crystal & space group & method & remark & result \\
\hline
Ga2AgNaS2Te2 & #5 & HSE06 & - & transverse wave speed c_T in a polycrystalline solid 1.844 km s⁻¹; Θ_D (elastic) 205.5 K \\
SnPbSi2O8 & C2/m & PBEsol & - & transverse wave speed c_T in a polycrystalline solid 3.959 km s⁻¹; Θ_D (elastic) 603.6 K \\
V2RbCsN4 & #216 & PBEsol & - & transverse wave speed c_T in a polycrystalline solid 3.026 km s⁻¹; Θ_D (elastic) 389.1 K \\
CrV3Mo2Nb2C4 & #107 & SevenNet-0 (machine-learned potential) & - & transverse wave speed c_T in a polycrystalline solid 3.185 km s⁻¹; Θ_D (elastic) 471.3 K \\
Mo3CrNb2 & #166 & SevenNet-0 (machine-learned potential) & - & transverse wave speed c_T in a polycrystalline solid 1.800 km s⁻¹; Θ_D (elastic) 239.7 K \\
Mg2CdZnTe4 & Pmm2 & PBEsol & - & transverse wave speed c_T in a polycrystalline solid 1.732 km s⁻¹; Θ_D (elastic) 182.2 K \\
AlGe3C3N & #6 & PET-OMat-S (machine-learned potential) & - & transverse wave speed c_T in a polycrystalline solid 5.132 km s⁻¹; Θ_D (elastic) 736.6 K \\
Ga2Cu2Se3S & #5 & PET-OMAD-S (machine-learned potential) & - & transverse wave speed c_T in a polycrystalline solid 2.306 km s⁻¹; Θ_D (elastic) 280.5 K \\
In2Ga4AlP7 & Imm2 & PBEsol & - & transverse wave speed c_T in a polycrystalline solid 3.266 km s⁻¹; Θ_D (elastic) 388.4 K; hole effective mass (harmonic mean over directions) 0.246 mₑ \\
ZnMg2SSeTe & #5 & PBEsol & - & transverse wave speed c_T in a polycrystalline solid 2.157 km s⁻¹; Θ_D (elastic) 244.8 K \\
Ca4CoCuAg2N2 & I4/mmm & PBEsol & - & transverse wave speed c_T in a polycrystalline solid 2.857 km s⁻¹; Θ_D (elastic) 361.6 K \\
GaAl2BSb4 & Pm & optPBE-vdW & - & transverse wave speed c_T in a polycrystalline solid 2.674 km s⁻¹; Θ_D (elastic) 293.3 K \\
V4Ta5Hf3 & #107 & PET-OMat-S (machine-learned potential) & - & transverse wave speed c_T in a polycrystalline solid 1.617 km s⁻¹; Θ_D (elastic) 208.7 K \\
GaAlCo3Sr & #194 & HSE06 & doubtful & transverse wave speed c_T in a polycrystalline solid 2.800 km s⁻¹; Θ_D (elastic) 354.4 K \\
Pt2YLa & #38 & PBEsol & - & transverse wave speed c_T in a polycrystalline solid 1.668 km s⁻¹; Θ_D (elastic) 196.9 K \\
Al2NiPtCo2 & #99 & PBEsol & - & transverse wave speed c_T in a polycrystalline solid 3.078 km s⁻¹; Θ_D (elastic) 449.0 K \\
Ag2InGaSSe3 & P1 & PET-OMAD-S (machine-learned potential) & - & transverse wave speed c_T in a polycrystalline solid 1.679 km s⁻¹; Θ_D (elastic) 193.0 K \\
ZnRh2Ti & #47 & HSE06 & - & transverse wave speed c_T in a polycrystalline solid 3.155 km s⁻¹; Θ_D (elastic) 436.2 K \\
CrV7 & #115 & SevenNet-0 (machine-learned potential) & - & transverse wave speed c_T in a polycrystalline solid 2.518 km s⁻¹; Θ_D (elastic) 358.2 K \\
WMn2Si & #40 & HSE06 & - & transverse wave speed c_T in a polycrystalline solid 3.458 km s⁻¹; Θ_D (elastic) 502.2 K \\
Ga6Ag2SrBa & #38 & MACE-MPA-0 (machine-learned potential) & - & transverse wave speed c_T in a polycrystalline solid 1.870 km s⁻¹; Θ_D (elastic) 218.6 K \\
Zn2MgHgSeTe3 & #6 & MACE-MPA-0 (machine-learned potential) & - & transverse wave speed c_T in a polycrystalline solid 1.738 km s⁻¹; Θ_D (elastic) 184.4 K \\
GaIn4Sb3Te3 & #25 & PET-OMat-S (machine-learned potential) & - & transverse wave speed c_T in a polycrystalline solid 1.583 km s⁻¹; Θ_D (elastic) 158.2 K \\
Bi4Te3S3 & #31 & rVV10 & - & transverse wave speed c_T in a polycrystalline solid 1.041 km s⁻¹; Θ_D (elastic) 109.2 K \\
Al2Cu2Pt3Ag & #69 & EAM (force field) & doubtful: it relaxed to a cell whose proportions differ from the given one's by over 8% & transverse wave speed c_T in a polycrystalline solid 2.142 km s⁻¹; Θ_D (elastic) 296.0 K \\
Co9Cu2Pd & Immm & EAM (force field) & - & transverse wave speed c_T in a polycrystalline solid 2.478 km s⁻¹; Θ_D (elastic) 366.0 K \\
Ge5C3 & #121 & GFN1-xTB (tight binding) & - & transverse wave speed c_T in a polycrystalline solid 3.647 km s⁻¹; Θ_D (elastic) 487.3 K \\
Al2InNP2 & #44 & PBEsol & - & transverse wave speed c_T in a polycrystalline solid 3.629 km s⁻¹; Θ_D (elastic) 458.6 K \\
RuAg3Yb2Si4 & #21 & PET-OMat-S (machine-learned potential) & - & transverse wave speed c_T in a polycrystalline solid 2.599 km s⁻¹; Θ_D (elastic) 332.2 K \\
SrAs2Se4 & P1 & PBEsol & - & transverse wave speed c_T in a polycrystalline solid 1.221 km s⁻¹; Θ_D (elastic) 134.3 K \\
Zr3GeO8 & #47 & PBEsol & - & transverse wave speed c_T in a polycrystalline solid 4.162 km s⁻¹; Θ_D (elastic) 604.9 K \\
InCd2NaSe3S & #8 & PBEsol & - & transverse wave speed c_T in a polycrystalline solid 1.558 km s⁻¹; Θ_D (elastic) 172.1 K \\